1. gas-phase reaction SiH3OCH3 → SiH3O + CH3: a collision-limit estimate on ωB97M-V//PBE0-D3(BJ) with Lindemann falloff (remark: not checked against measurements) log10 of an upper bound on the rate constant in s⁻¹ (300 °C, in 100 Pa of N2) -17.4
2. gas-phase reaction CH3OH → CH2OH + H: a collision-limit estimate on ωB97M(2)//PBE0-D3(BJ) with Lindemann falloff (remark: not checked against measurements) log10 of an upper bound on the rate constant in s⁻¹ (300 °C, in 100 Pa of N2) -21.7
3. gas-phase reaction Al(N(CH3)2)2F → Al(N(CH3)2)(CH3N)F + CH3: a collision-limit estimate on ωB97M(2)//PBE0-D3(BJ) with Lindemann falloff (remark: not checked against measurements) log10 of an upper bound on the rate constant in s⁻¹ (300 °C, in 100 Pa of N2) -14.1
4. the gas-phase reaction CH3C(CH2)OH → CH2C(CH2)OH + H: a collision-limit estimate on r2SCAN-D4//PBE0-D3(BJ) with Lindemann falloff (remark: not checked against measurements) log10 of an upper bound on the rate constant in s⁻¹ (300 °C, in 100 Pa of N2) -15.4